| Compound | Case | Method | Remark | Result |
|---|---|---|---|---|
| m-HfO₂ | zirconium replacing hafnium neighboring tantalum replacing hafnium, charge -1, spin 1, about C1 symmetry, nucleus: Hf with 7 O at 2.06 to 2.25 Å, 3.39 Å from the atom with the most spin | PBEsol on HSE06 geometries | hardly checked against measurements for such a metal; the isotropic part lacks core polarization | isotropic hyperfine coupling constant of ¹⁷⁷Hf 10.2 MHz; axial part (A∥ − A_iso)/2 of the ¹⁷⁷Hf hyperfine tensor -0.20 MHz |
| (101) surface of α-cristobalite SiO₂ with 4.9 Q³ silanols/nm² | band of the Hf-Cl stretch of Cl bonded to Hf (the higher in wavenumber of 2 such; one mode per cell) at the reacting site after the step Ge-O-H* + HfCl4 → Ge-O-HfCl3* + HCl (earlier: GeCl4 binds at O-H and loses Cl as HCl, then H2O replaces the grafted group's Cl with OH, releasing HCl (three times)), in-plane cell area of 1.6 nm² | DFT-PBEsol | the product may have lower forms | average interatomic distance in the bonds that stretch 2.300 angstrom |